First-principles data

Q: What does PBEsol give for randomly distributed Mo vacancies in tetragonal Mo2 N1 (No. 141) (3.1 per 100 lattice sites, or 5% of the Mo sites) (remark: the perfect host distorts too; even the perfect host changes shape in PBEsol, so it may not keep this structure)?
A: The typical spacing from one nitrogen atom to the closest other nitrogen atom is 2.79 Å, the typical d_NN(N→Mo) is 2.08 Å and the typical spacing from one molybdenum atom to the closest other molybdenum atom is 2.73 Å.

Q: What does PBEsol give for N atoms randomly occupying interstitial sites in hexagonal Ru (No. 194) (12.0 per 100 lattice sites)?
A: The typical spacing from one nitrogen atom to the closest other nitrogen atom is 2.73 Å, the typical d_NN(N→Ru) is 1.97 Å and the typical spacing from one ruthenium atom to the closest other ruthenium atom is 2.58 Å.